Task: estimate the r2SCAN result for RuPdNi2B2 (Fmm2) (remark: doubtful: the average over energy may be far from the value at the Fermi level itself, and can even change the other way).
Answer: N(E) within ~0.4 eV of E_F 0.661 states/eV per atom

Task: estimate the r2SCAN result for a neutral H interstitial in BaSrMg4 (F-43m) (24-atom cell).
Answer: N(E) within ~0.4 eV of E_F 0.717 states/eV per atom

Q: What does r2SCAN give for neutral boron in an interstitial position (B_i) in CoCrRu2 (P4/mmm, no. 123) (32-atom supercell) (remark: doubtful)?
A: The N(E) within ~0.4 eV of E_F is 0.953 states/eV per atom, the degree of spin polarisation around E_F is -19.78 %, the net spin magnetic moment per cell is 2.125 μ_B and the largest local spin magnetic moment μ_spin is 2.543 μ_B.

Task: estimate the LDA result for Au3In2Pd (C2/m, no. 12).
Answer: N(E) within ~0.4 eV of E_F 0.303 states/eV per atom

Task: estimate the r2SCAN result for Fe substituting for Ge in MnCo2Ge (Fm-3m) (1 in 8).
Answer: N(E) within ~0.4 eV of E_F 0.388 states/eV per atom, degree of spin polarisation around E_F 55.07 %, net spin magnetic moment per cell 44.03 μ_B and largest local spin magnetic moment μ_spin 3.232 μ_B

Task: estimate the r2SCAN result for a tantalum-on-vanadium substitution (Ta_V) (next to 8 Mo and 6 V) in MoV (Pmmn, no. 59) (25% Ta substitution).
Answer: N(E) within ~0.4 eV of E_F 0.802 states/eV per atom

Task: estimate the r2SCAN result for Au4CoFe (Pm, no. 6).
Answer: N(E) within ~0.4 eV of E_F 0.562 states/eV per atom, degree of spin polarisation around E_F -51.75 % and largest local spin magnetic moment μ_spin 3.280 μ_B

Q: What does PBEsol give for Y substituting for Am in a sheet of AmOBr (12.5% Y) (remark: doubtful)?
A: The N(E) within ~0.4 eV of E_F is 1.347 states/eV per atom and the degree of spin polarisation around E_F is 100 %.

Task: estimate the PBEsol result for a hafnium-on-platinum substitution (HfPt) in L12 CrPt3 (Pm-3m, no. 221) (substitution level 1/24).
Answer: N(E) within ~0.4 eV of E_F 0.975 states/eV per atom, degree of spin polarisation around E_F 62.23 % and largest local spin magnetic moment μ_spin 2.812 μ_B

Task: estimate the HSEsol result for a zinc-on-hafnium substitution (ZnHf) in 1T-HfTe2 (substitution level 1/9).
Answer: N(E) within ~0.4 eV of E_F 0.250 states/eV per atom

Task: estimate the LDA result for a neutral nickel vacancy defect (VNi) in NiSi2 (I4/mmm, no. 139) (-0.75% biaxial strain in the (001) plane, 24-atom supercell).
Answer: N(E) within ~0.4 eV of E_F 0.287 states/eV per atom

Task: estimate the r2SCAN result for a neutral Nb-on-Rh antisite in Nb3Rh (P4/mmm) (32-atom cell).
Answer: N(E) within ~0.4 eV of E_F 0.804 states/eV per atom